DFT (r2SCAN) predicts that an O atom (neighbours Ga at 1.89 Å (which has 4 O), Zn at 2.00 Å (4 O), Zn at 2.03 Å (4 O), Zn at 2.11 Å (5 O)) in amorphous gallium-zinc oxide (1:5 Ga:Zn) (defect-free, quenched sample 3) (remark: not checked against measurements; a learned potential made the glass) has an initial-state chemical shift of the O 1s binding energy from its mean in the defect-free film of 0.66 eV.
DFT (r2SCAN) gives an O atom (bonded to 2 In and 2 Zn; 2.97 Å from the defect) at an O vacancy holding two H (charge +2; as one H on metal and a hydroxyl; the missing O was bonded to 4 Zn; nearest metals Zn at 1.9 Å, Zn at 2.0 Å, Zn at 2.2 Å, Zn at 2.4 Å and Zn at 2.7 Å) in amorphous indium-zinc oxide (1:5 In:Zn) (remark: not checked against measurements; a learned potential made the glass; without the cell's charged background, about 0.2 eV higher per unit of positive charge; with the core hole its sign may differ) an initial-state chemical shift of the O 1s binding energy from its mean in the defect-free film of 0.29 eV and a change in the atom's initial-state O 1s binding energy on introducing the defect of 0.39 eV.
DFT (r2SCAN) predicts that an O atom (bonded to 1 In and 2 Ga; to 2 In and 2 Ga without the defect; 2.84 Å from the defect) at an O vacancy (charge +2; the missing O was bonded to 1 In and 2 Ga; nearest metals Ga at 2.1 Å, In at 2.2 Å, Ga at 2.6 Å, Ga at 2.8 Å and In at 3.6 Å) in amorphous indium-gallium oxide (2:1 In:Ga) (remark: not checked against measurements; a learned potential made the glass; includes a lasting rearrangement of the glass; without the cell's charged background, about 0.2 eV higher per unit of positive charge; with the core hole its sign may differ) has an initial-state chemical shift of the O 1s binding energy from its mean in the defect-free film of 0.23 eV and a change in the atom's initial-state O 1s binding energy on introducing the defect of -0.24 eV.
DFT (r2SCAN) predicts that an O atom (bonded to 2 In and 2 Ga; 3.71 Å from the defect) at interstitial H (charge -1; as a hydroxyl; nearest metals Ga at 2.5 Å, Ga at 2.6 Å, In at 2.8 Å, Ga at 2.8 Å and Ga at 3.6 Å) in amorphous oxide with a metal composition of In:Ga:Zn = 1:4:1 (remark: not checked against measurements; a learned potential made the glass; metals trap two of the electrons, and in HSE06 such forms are almost never as stable as charge +1; without the cell's charged background, about 0.2 eV higher per unit of positive charge; with the core hole its sign may differ) has an initial-state chemical shift of the O 1s binding energy from its mean in the defect-free film of 0.39 eV and a change in the atom's initial-state O 1s binding energy on introducing the defect of 0.01 eV.
DFT (r2SCAN) predicts that an O atom (bonded to 2 Ga and 1 Zn; 3.24 Å from the defect) at interstitial H (charge -1; as H on metal; nearest metals Zn at 1.6 Å, Zn at 1.7 Å, Ga at 2.8 Å, Ga at 3.3 Å and Zn at 3.4 Å) in amorphous gallium-zinc oxide (1:1 Ga:Zn) (remark: not checked against measurements; a learned potential made the glass; usually not the lowest form at this charge; includes a lasting rearrangement of the glass; without the cell's charged background, about 0.2 eV higher per unit of positive charge; with the core hole its sign may differ) has an initial-state chemical shift of the O 1s binding energy from its mean in the defect-free film of -0.25 eV and a change in the atom's initial-state O 1s binding energy on introducing the defect of 0.00 eV.
DFT (r2SCAN) gives an O atom (bonded to 2 In, 1 Ga and 1 Zn; to 2 In and 1 Ga without the defect; 2.47 Å from the defect) at interstitial H (charge -1; as a hydroxyl; nearest metals Ga at 2.4 Å, Zn at 2.4 Å, In at 2.5 Å, In at 2.8 Å and Ga at 3.3 Å) in melt-quenched amorphous InGaZnO4 (quench rate 3 K/ps) (remark: not checked against measurements; a learned potential made the glass; it may ionize in a larger cell; metals trap two of the electrons, and in HSE06 such forms are almost never as stable as charge +1; includes a lasting rearrangement of the glass; without the cell's charged background, about 0.2 eV higher per unit of positive charge; with the core hole its sign may differ) an initial-state chemical shift of the O 1s binding energy from its mean in the defect-free film of -0.17 eV and a change in the atom's initial-state O 1s binding energy on introducing the defect of 0.22 eV.
DFT (r2SCAN) predicts that an O atom (bonded to 3 In and 1 Ga; 3.27 Å from the defect) at an O vacancy (charge 0; the missing O was bonded to 3 In and 1 Zn; nearest metals In at 1.9 Å, In at 2.2 Å, Zn at 2.5 Å, In at 2.6 Å and Ga at 3.2 Å) in amorphous oxide with a metal composition of In:Ga:Zn = 4:1:1 (remark: not checked against measurements; a learned potential made the glass; with the core hole its sign may differ) has an initial-state chemical shift of the O 1s binding energy from its mean in the defect-free film of -0.27 eV and a change in the atom's initial-state O 1s binding energy on introducing the defect of 0.07 eV.
DFT (r2SCAN) predicts that an O atom (bonded to 2 In and 1 Ga; 3.77 Å from the defect) at interstitial H (charge -1; as H on metal; nearest metals Zn at 1.7 Å, Ga at 1.8 Å, In at 2.6 Å, Ga at 3.0 Å and Zn at 3.0 Å) in amorphous oxide with a metal composition of In:Ga:Zn = 2:1:3 (remark: not checked against measurements; a learned potential made the glass; usually not the lowest form at this charge; without the cell's charged background, about 0.2 eV higher per unit of positive charge; with the core hole its sign may differ) has an initial-state chemical shift of the O 1s binding energy from its mean in the defect-free film of -0.47 eV and a change in the atom's initial-state O 1s binding energy on introducing the defect of -0.04 eV.
DFT (r2SCAN) gives an O atom (bonded to 2 In and 2 Zn; 3.52 Å from the defect) at an O vacancy (charge 0; the missing O was bonded to 1 In, 2 Ga and 1 Zn; nearest metals Ga at 1.8 Å, In at 1.8 Å, Zn at 2.5 Å, Ga at 2.5 Å and Ga at 3.5 Å) in amorphous oxide with a metal composition of In:Ga:Zn = 3:2:1 (remark: not checked against measurements; a learned potential made the glass; with the core hole its sign may differ) an initial-state chemical shift of the O 1s binding energy from its mean in the defect-free film of -0.35 eV and a change in the atom's initial-state O 1s binding energy on introducing the defect of 0.08 eV.
DFT (r2SCAN) gives an O atom (bonded to 2 In and 1 Ga; 2.63 Å from the defect) at interstitial H (charge -1; as H on metal; nearest metals Ga at 1.8 Å, In at 2.0 Å, In at 2.1 Å, Ga at 3.0 Å and Ga at 3.6 Å) in amorphous indium-gallium oxide (1:2 In:Ga) (remark: not checked against measurements; a learned potential made the glass; usually not the lowest form at this charge; without the cell's charged background, about 0.2 eV higher per unit of positive charge; with the core hole its sign may differ) an initial-state chemical shift of the O 1s binding energy from its mean in the defect-free film of -0.40 eV and a change in the atom's initial-state O 1s binding energy on introducing the defect of -0.26 eV.
DFT (r2SCAN) gives an O atom (bonded to 2 In and 2 Zn; 3.18 Å from the defect) at an O vacancy holding two H (charge +2; as one H on metal and a hydroxyl; the missing O was bonded to 1 In and 2 Zn; nearest metals Zn at 1.9 Å, Zn at 2.0 Å, In at 2.2 Å, Zn at 2.7 Å and Zn at 3.1 Å) in amorphous oxide with a metal composition of In:Ga:Zn = 5:1:6 (remark: not checked against measurements; a learned potential made the glass; without the cell's charged background, about 0.2 eV higher per unit of positive charge; with the core hole its sign may differ) an initial-state chemical shift of the O 1s binding energy from its mean in the defect-free film of 0.19 eV and a change in the atom's initial-state O 1s binding energy on introducing the defect of -0.15 eV.
DFT (r2SCAN) predicts that an O atom (neighbours Ga at 1.83 Å (which has 4 O), Ga at 1.90 Å (4 O), In at 2.13 Å (6 O)) in amorphous indium-gallium oxide (1:1 In:Ga) (defect-free, quenched sample 6) (remark: not checked against measurements; a learned potential made the glass) has an initial-state chemical shift of the O 1s binding energy from its mean in the defect-free film of 0.05 eV.